The reaction N-[C6H12BO2]* + Hf(NMe2)4 → N-Hf(NMe2)3* + [C6H12BO2]NMe2 (Hf(NMe2)4 = tetrakis(dimethylamido)hafnium) at a full inhibitor layer of pinacolborane (bound by HBpin + H* → BC6H12O2* + H2; 1.7 per nm²), less one molecule per cell, on non-crystalline Si3N4 with 4.3 surface NH2 and 4.3 surface NH per square nanometer (1.16 nm² periodic slab model) was studied in ωB97M-V//r2SCAN+rVV10 (remark: not checked against measurements; its edge-sharing tetrahedra may be unusually reactive; one patch of a glass that a learned potential made; the slab has a lower form), where its transition-state energy (relative to the separated reactants) equals 0.82 eV, its reaction energy (from the separated reactants to the adsorbed products) equals 0.05 eV and its reaction energy (from the separated reactants to the separated products) equals -0.65 eV.

The reaction [C4H9S]* + Si(OH)(OtBu)3 → OH* + [C4H9S]Si(OtBu)3 (Si(OH)(OtBu)3 = tris(tert-butoxy)(hydroxy)silane) at a full inhibitor layer of butanethiol (bound by BuSH → C4H9S* + ½ H2; 6.1 per nm²), less one molecule per cell, on bare W(110) slab (1.48 nm² periodic slab model) was studied in optB88-vdW//r2SCAN+rVV10 (remark: not checked against measurements; a surface atom is drawn up, over an unknown barrier; an inhibitor lifts off the surface, over an unknown barrier; from a constrained structure, not a true saddle; the reference layer relaxed to a lower form), where its transition-state energy (relative to the separated reactants) equals 7.89 eV and its activation barrier (from the adsorbed state) equals 8.90 eV.

The reaction [C4H9S]* + Si(NCO)4 → NCO* + [C4H9S]Si(NCO)3 at a full inhibitor layer of butanethiol (bound by BuSH → C4H9S* + ½ H2; 5.9 per nm²) on bare Mo(110) slab (1.54 nm² periodic slab model) was studied in r2SCAN+rVV10 (remark: not checked against measurements; the top may be a constrained point on the way into the layer), where its transition-state energy (relative to the separated reactants) equals 1.89 eV.

Within r2SCAN+rVV10, the reaction Ru(chd)(CO)3 → Ru(chd)(CO)2* + CO* (Ru(chd)(CO)3 = tricarbonyl(1,3-cyclohexadiene)ruthenium) at a full inhibitor layer of ethanol (bound by EtOH → C2H5O* + ½ H2; 6.7 per nm²), less one molecule per cell, on clean TiN(100) (1.78 nm² periodic slab model) (remark: not checked against measurements; an unconfirmed saddle) is found to have a transition-state energy (relative to the separated reactants) of 0.88 eV, an activation barrier (from the adsorbed state) of 1.60 eV and a shift of the transition-state energy by the inhibitor (inhibited less uninhibited surface, each at its best site) of 1.81 eV.

The reaction Ru(acac)3 → Ru(acac)2* + acac* (Ru(acac)3 = tris(acetylacetonato)ruthenium) at a full inhibitor layer of bis(dimethylamino)dimethylsilane (bound by SiMe2(NMe2)2 → SiC6H17N2* + ½ H2; 1.9 per nm²) on bare Ru(0001) slab (1.57 nm² periodic slab model) was studied in r2SCAN+rVV10 (remark: not checked against measurements; a structure isn't fully relaxed; a surface atom is drawn up, over an unknown barrier; from a constrained structure, not a true saddle), where its transition-state energy (relative to the separated reactants) equals 4.60 eV, its activation barrier (from the adsorbed state) equals 5.68 eV and its shift of the transition-state energy by the inhibitor (inhibited less uninhibited surface, each at its best site) equals 8.59 eV.

The reaction O-H* + HfCl4 → O-HfCl3* + HCl at a full inhibitor layer of butanethiol (bound by BuSH + OH* → C4H9S* + H2O; 3.8 per nm²) on (-111) facet of monoclinic HfO2 bearing 2.3 terminal and 2.3 bridging hydroxyl (OH) groups per square nanometer (1.31 nm² periodic slab model) was studied in optB88-vdW//r2SCAN+rVV10 (remark: not checked against measurements; from a constrained structure, not a true saddle; the true top may be higher), where its transition-state energy (relative to the separated reactants) equals 0.47 eV, its activation barrier (from the adsorbed state) equals 1.56 eV and its shift of the transition-state energy by the inhibitor (inhibited less uninhibited surface, each at its best site) equals 2.64 eV.

The reaction O-[C3H9Si]* + MoCl5 → O-MoCl4* + [C3H9Si]Cl at a full inhibitor layer of (dimethylamino)trimethylsilane (bound by SiMe3(NMe2) + H* → SiC3H9* + C2H7N; 2.7 per nm²) on a-MoO3 surface (4.1 OH nm⁻²) representing the native oxide of molybdenum (1.46 nm² periodic slab model) was studied in optB88-vdW//r2SCAN+rVV10 (remark: not checked against measurements; an unconfirmed saddle; one patch of a glass that a learned potential made), where its transition-state energy (relative to the separated reactants) equals 1.85 eV and its activation barrier (from the adsorbed state) equals 2.72 eV.

The reaction O-H* + Ru(tmm)(CO)3 → O-Ru(CO)3(tmm·H)* (Ru(tmm)(CO)3 = tricarbonyl(trimethylenemethane)ruthenium) at a full inhibitor layer of benzoic acid (bound by PhCOOH + OH* → C7H5O2* + H2O; 3.4 per nm²) on amorphous SiO2 with 4.1 OH per nm² (1.45 nm² cell) was studied in rev-vdW-DF2//r2SCAN+rVV10 (remark: not checked against measurements; from a constrained structure, not a true saddle; one patch of a glass that a learned potential made; other bonds change too; the slab has a lower form), where its transition-state energy (relative to the separated reactants) equals 2.79 eV, its activation barrier (from the adsorbed state) equals 3.28 eV and its shift of the transition-state energy by the inhibitor (inhibited less uninhibited surface, each at its best site) equals 2.55 eV.

Within ωB97M-V//r2SCAN+rVV10, the reaction O-H* + Si3H8 → O-SiH(SiH3)2* + H2 on amorphous Al2O3 with 7.2 OH/nm² (1.11 nm² periodic slab model) (remark: r2SCAN+rVV10 missed its lab check on barriers; a higher saddle may lie on the way; an unconfirmed saddle; one patch of a glass that a learned potential made; other bonds change too; the slab has a lower form) is found to have a transition-state energy (relative to the separated reactants) of 0.45 eV.

Within r2SCAN+rVV10, the reaction [C6H6N]* + Ta(NMe2)5 → NMe2* + [C6H6N]Ta(NMe2)4* (Ta(NMe2)5 = pentakis(dimethylamido)tantalum) at a full inhibitor layer of aniline (bound by aniline → C6H6N* + ½ H2; 3.9 per nm²) on uncovered cubic TaN(100) in a distorted form (1.54 nm² periodic slab model) (remark: not checked against measurements; from a constrained structure, not a true saddle; its electronic state is in doubt; the ideal slab's distortion is peculiar to this cell) is found to have a transition-state energy (relative to the separated reactants) of 6.95 eV and an activation barrier (from the adsorbed state) of 7.67 eV.

The reaction O-H* + TiCl4 → O-TiCl3* + HCl at a full inhibitor layer of acetylacetone (enol) (bound by Hacac + OH* → C5H7O2* + H2O; 2.0 per nm²) on amorphous TiO2 with 4.1 OH per nm² (1.46 nm² cell) was studied in r2SCAN+rVV10 (remark: not checked against measurements; from a constrained structure, not a true saddle; one patch of a glass that a learned potential made; the products lie above the transition state), where its transition-state energy (relative to the separated reactants) equals -0.74 eV and its shift of the transition-state energy by the inhibitor (inhibited less uninhibited surface, each at its best site) equals 0.34 eV.

The reaction MoO2Cl2 → MoO2Cl* + Cl* at a full inhibitor layer of butylphosphonic acid (bound by BuPO3H2 → PC4H10O3* + H*; 2.8 per nm²), less one molecule per cell, on wurtzite-type CoO(0001) surface with a bridging OH coverage of 5.7 nm⁻² (model of the native oxide of Co) (1.40 nm² periodic slab model) was studied in optB88-vdW//r2SCAN+rVV10 (remark: not checked against measurements; the inhibitors move aside, over an unknown barrier; this method nearly closes the oxide's gap), where its transition-state energy (relative to the separated reactants) equals -2.43 eV, its shift of the transition-state energy by the inhibitor (inhibited less uninhibited surface, each at its best site) equals -0.16 eV and its reaction energy (from the separated reactants to the adsorbed products) equals -2.55 eV.

Within r2SCAN+rVV10, the reaction Ru(EtCp)(dmpd) → C14H19Ru* + H* (by C-H scission; Ru(EtCp)(dmpd) = (2,4-dimethylpentadienyl)(ethylcyclopentadienyl)ruthenium) at a full inhibitor layer of butanethiol (bound by BuSH → C4H9S* + ½ H2; 6.1 per nm²), less one molecule per cell, on bare Cu(111) (1.48 nm² cell) (remark: not checked against measurements; an unconfirmed saddle) is found to have a transition-state energy (relative to the separated reactants) of 2.65 eV, an activation barrier (from the adsorbed state) of 3.29 eV and a shift of the transition-state energy by the inhibitor (inhibited less uninhibited surface, each at its best site) of 2.73 eV.